Calculated properties

InGaZnO4 (amorphous, low density, 5.53 g/cm³), In atom (with a share of the trapped electrons; neighbours O at 2.08, 2.27 and 2.52 Å; nearest metal Ga at 2.68 Å; 3.38 Å from the defect) at an O vacancy holding one H (charge -1; as H on metal; the missing O was bonded to 2 In, 1 Ga and 1 Zn; nearest metals Zn at 1.9 Å, Ga at 2.0 Å, In at 2.6 Å, In at 2.8 Å and Ga at 3.2 Å) by HSE06 ΔSCF on r²SCAN geometries (remark: not checked against measurements; a learned potential made the glass; metals trap two of the electrons, and in HSE06 such forms are almost never as stable as charge +1; without the cell's charged background, about 0.2 eV higher per unit of positive charge) → ΔBE(In 3d) relative to the In mean in the defect-free film -0.40 eV
In-Ga-Zn oxide (amorphous, 3:1:2 metal atomic ratio), In atom (with a share of the trapped electrons; neighbours O at 2.10, 2.24 and 2.34 Å; nearest metal Zn at 2.96 Å; 3.68 Å from the defect) at interstitial H (charge -1; as a hydroxyl; nearest metals Zn at 2.4 Å, Zn at 2.4 Å, In at 2.6 Å, In at 2.7 Å and In at 2.9 Å) by r²SCAN ΔSCF (remark: not checked against measurements; a learned potential made the glass; the structure isn't a minimum in HSE06; it may ionize in a larger cell; metals trap two of the electrons, and in HSE06 such forms are almost never as stable as charge +1; includes a lasting rearrangement of the glass; without the cell's charged background, about 0.2 eV higher per unit of positive charge) → ΔBE(In 3d) relative to the In mean in the defect-free film -0.28 eV
amorphous In-Ga-Zn oxide (In:Ga:Zn = 10:1:1), In atom (neighbours O at 2.13, 2.19, 2.20, 2.23 and 2.26 Å; H at 1.92 Å; nearest metal In at 3.22 Å; 1.92 Å from the defect) at an O vacancy holding one H (charge +1; as H on metal; the missing O was bonded to 2 In, 1 Ga and 1 Zn; nearest metals In at 2.1 Å, Zn at 2.2 Å, In at 2.2 Å, Ga at 2.4 Å and In at 3.6 Å) by LAK ΔSCF on r²SCAN geometries (remark: not checked against measurements; a learned potential made the glass; without the cell's charged background, about 0.2 eV higher per unit of positive charge) → ΔBE(In 3d) relative to the In mean in the defect-free film 0.30 eV
In-Ga-Zn oxide (amorphous, 4:2:3 metal atomic ratio), In atom (neighbours O at 2.09, 2.12, 2.12, 2.17, 2.18 and 2.29 Å; nearest metal In at 2.92 Å), quenched sample no. 5, free of defects by r²SCAN ΔSCF (remark: not checked against measurements; a learned potential made the glass) → ΔBE(In 3d) relative to the In mean in the defect-free film -0.09 eV